First-principles data

Calculations on NaBrF2 (P63/mmc) (at 16 gigapascals) with GW (G0W0 from r2SCAN) yield a calculated lowest direct bandgap of 4.313 eV.